Within PBE+D3(BJ), YLuCl6 (C2) is found to have a density of 3.354 g cm⁻³, a nearest-neighbor distance averaged over all atoms of 2.600 Å, a lattice parameter a of 6.769 Å, a lattice constant b of 11.68 Å, a length of lattice vector c of 6.377 Å and an angle β between the conventional lattice vectors a and c of 110.6 degrees.
Ta2TiC3 (Immm) was studied in PBEsol, where its density equals 11.60 g cm⁻³, its nearest-neighbor distance averaged over all atoms equals 2.187 Å, its lattice parameter a equals 3.113 Å, its lattice constant b equals 4.396 Å, its length of lattice vector c equals 9.329 Å and its mean Ta–neighbor distance (6 nearest neighbors) equals 2.205 Å.